DFT results

Task: estimate the PBEsol result for lutetium-doped wurtzite Al0.67Sc0.33N (2.08% of cation sites) (stress-free, one quasi-random Al31Sc16LuN48 cell).
Answer: longitudinal acoustic velocity along c (open circuit) 8.16 km s⁻¹

Task: estimate the LDA result for indium-doped wurtzite Al0.83Sc0.17N (16.7% of cation sites) (stress-free, one quasi-random Al32Sc8In8N48 cell).
Answer: longitudinal acoustic velocity along c (open circuit) 8.49 km s⁻¹

Q: What does r2SCAN give for wurtzite AlN co-doped with Mg (25% of cation sites) and Ta (12.5% of cation sites) ((0001) film at 0% biaxial strain, one quasi-random Al30Mg12Ta6N48 cell) (remark: not checked against measurements)?
A: The longitudinal acoustic velocity along c (open circuit) is 7.93 km s⁻¹.

Q: What does HSE06 give for wurtzite GaN co-doped with Ca (4.17% of cation sites) and Zr (4.17% of cation sites) (stress-free, one quasi-random Ga44Ca2Zr2N48 cell) (remark: not checked against measurements)?
A: The longitudinal acoustic velocity along c (open circuit) is 7.71 km s⁻¹.